Computed values

CH$_3$NH$_2$(a) → CH$_2$NH$_2$(a) + H(a) on the Ru(0001) facet
functional: r2SCAN+rVV10//rev-vdW-DF2
remark: not checked against measurements
energy of reaction with all species adsorbed separately: -0.30 eV